Calculated properties

[Boltzmann equation in PET-MAD, on a structure that the potential relaxed and DFT didn't] CuInSeS [Pmm2, no. 25], temperature: 300: isotropic average of the lattice thermal conductivity κl at 300 K from MLP-based BTE calculations = 6.84 W/m-K, κL along the highest-κL direction (BTE, MLIP, 300 K) = 8.06 W/m-K, MLIP-BTE phonon thermal conductivity at 300 K, minimised over all directions = 5.52 W/m-K, lattice thermal conductivity anisotropy ratio κ_max/κ_min at 300 K (BTE, machine-learned potential) = 1.46, orientation-averaged phonon thermal conductivity at 300 K excluding phonon-isotope scattering (BTE with MLIP force constants) = 6.90 W/m-K, mean relative phonon linewidth at 300 K (BTE, machine-learning potential) = 3.70 %
[Boltzmann equation in PET-MAD, on a structure that the potential relaxed and DFT didn't] yttrium orthoscandate [R-3, no. 148], temperature: 300, grain: 20: isotropic average of the lattice thermal conductivity κl at 300 K from MLP-based BTE calculations = 9.72 W/m-K, κL along the highest-κL direction (BTE, MLIP, 300 K) = 9.80 W/m-K, MLIP-BTE phonon thermal conductivity at 300 K, minimised over all directions = 9.68 W/m-K, lattice thermal conductivity anisotropy ratio κ_max/κ_min at 300 K (BTE, machine-learned potential) = 1.01, orientation-averaged phonon thermal conductivity at 300 K excluding phonon-isotope scattering (BTE with MLIP force constants) = 9.73 W/m-K, mean relative phonon linewidth at 300 K (BTE, machine-learning potential) = 1.72 % [experimental value: YScO3 (cubic sesquioxide, Ia-3): thermal conductivity = 4.1 W/(m K) (single crystal, undoped)]
[Boltzmann equation in PET-MAD, on a structure that the potential relaxed and DFT didn't] Sr2Al2TiGeO6(BO3)2 [P-3], temperature: 300: isotropic average of the lattice thermal conductivity κl at 300 K from MLP-based BTE calculations = 4.32 W/m-K, κL along the highest-κL direction (BTE, MLIP, 300 K) = 5.58 W/m-K, MLIP-BTE phonon thermal conductivity at 300 K, minimised over all directions = 1.80 W/m-K, lattice thermal conductivity anisotropy ratio κ_max/κ_min at 300 K (BTE, machine-learned potential) = 3.09, orientation-averaged phonon thermal conductivity at 300 K excluding phonon-isotope scattering (BTE with MLIP force constants) = 4.37 W/m-K, mean relative phonon linewidth at 300 K (BTE, machine-learning potential) = 2.11 %
[Boltzmann equation in PET-MAD, on a structure that the potential relaxed and DFT didn't] MgAl₃SiP₅ [P1, no. 1], temperature: 300: isotropic average of the lattice thermal conductivity κl at 300 K from MLP-based BTE calculations = 42.97 W/m-K, κL along the highest-κL direction (BTE, MLIP, 300 K) = 44.64 W/m-K, MLIP-BTE phonon thermal conductivity at 300 K, minimised over all directions = 41.51 W/m-K, lattice thermal conductivity anisotropy ratio κ_max/κ_min at 300 K (BTE, machine-learned potential) = 1.08, orientation-averaged phonon thermal conductivity at 300 K excluding phonon-isotope scattering (BTE with MLIP force constants) = 43.62 W/m-K, mean relative phonon linewidth at 300 K (BTE, machine-learning potential) = 0.38 %
[Boltzmann equation in PET-MAD, on a structure that the potential relaxed and DFT didn't] NaCaTi₃NbV₂Co₆Sb₈ [Pm, no. 6], temperature: 300: isotropic average of the lattice thermal conductivity κl at 300 K from MLP-based BTE calculations = 3.96 W/m-K, κL along the highest-κL direction (BTE, MLIP, 300 K) = 5.39 W/m-K, MLIP-BTE phonon thermal conductivity at 300 K, minimised over all directions = 1.41 W/m-K, lattice thermal conductivity anisotropy ratio κ_max/κ_min at 300 K (BTE, machine-learned potential) = 3.82, orientation-averaged phonon thermal conductivity at 300 K excluding phonon-isotope scattering (BTE with MLIP force constants) = 3.98 W/m-K, mean relative phonon linewidth at 300 K (BTE, machine-learning potential) = 0.93 %
[Boltzmann equation in PET-MAD, on a structure that the potential relaxed and DFT didn't] Zn2GaO2N [P63mc], temperature: 300: isotropic average of the lattice thermal conductivity κl at 300 K from MLP-based BTE calculations = 50.80 W/m-K, κL along the highest-κL direction (BTE, MLIP, 300 K) = 54.33 W/m-K, MLIP-BTE phonon thermal conductivity at 300 K, minimised over all directions = 43.75 W/m-K, lattice thermal conductivity anisotropy ratio κ_max/κ_min at 300 K (BTE, machine-learned potential) = 1.24, orientation-averaged phonon thermal conductivity at 300 K excluding phonon-isotope scattering (BTE with MLIP force constants) = 56.56 W/m-K, mean relative phonon linewidth at 300 K (BTE, machine-learning potential) = 0.73 %
[Boltzmann equation in PET-MAD, on a structure that the potential relaxed and DFT didn't] AuGaSe₂ [Ibam, no. 72], temperature: 300: isotropic average of the lattice thermal conductivity κl at 300 K from MLP-based BTE calculations = 3.36 W/m-K, κL along the highest-κL direction (BTE, MLIP, 300 K) = 4.81 W/m-K, MLIP-BTE phonon thermal conductivity at 300 K, minimised over all directions = 0.51 W/m-K, lattice thermal conductivity anisotropy ratio κ_max/κ_min at 300 K (BTE, machine-learned potential) = 9.48, orientation-averaged phonon thermal conductivity at 300 K excluding phonon-isotope scattering (BTE with MLIP force constants) = 3.41 W/m-K, mean relative phonon linewidth at 300 K (BTE, machine-learning potential) = 1.77 %
[Boltzmann equation in PET-MAD, on a structure that the potential relaxed and DFT didn't] ZnAl₄P₄S [R3m, no. 160], temperature: 300, grain: 20: isotropic average of the lattice thermal conductivity κl at 300 K from MLP-based BTE calculations = 24.89 W/m-K, κL along the highest-κL direction (BTE, MLIP, 300 K) = 29.66 W/m-K, MLIP-BTE phonon thermal conductivity at 300 K, minimised over all directions = 15.35 W/m-K, lattice thermal conductivity anisotropy ratio κ_max/κ_min at 300 K (BTE, machine-learned potential) = 1.93, orientation-averaged phonon thermal conductivity at 300 K excluding phonon-isotope scattering (BTE with MLIP force constants) = 25.39 W/m-K, mean relative phonon linewidth at 300 K (BTE, machine-learning potential) = 0.67 %